Crystal, System, Functional, Result
"gas-phase oxidative addition of CH3CH2I to the N,N'-dimethylacetamidinate complex Rh(Me-amd)(CO), forming Rh(Me-amd)(C2H5)I(CO)", "Me-amd: N,N'-dimethylacetamidinate", ωB97X-D3(BJ), "Rh partial charge in the first reactant (Hirshfeld scheme) 0.21 e; r(C-I) for the reacting bond of reactant 2 2.13 angstrom; C-I Mayer BO (reacting bond, reactant 2) 1.03; second reactant's Hirshfeld charge on the reaction-site carbon atom -0.08 e"
gas-phase reaction Rh(C2H4)2(acac) + H2S → RhH(C2H4)2(acac)(SH), acac: acetylacetonate, ωB97X-D3(BJ), "Rh partial charge in the first reactant (Hirshfeld scheme) 0.36 e; r(S-H) for the reacting bond of reactant 2 1.34 angstrom; S-H Mayer BO (reacting bond, reactant 2) 0.99; Hirshfeld charge at the S center of the second reactant -0.13 e"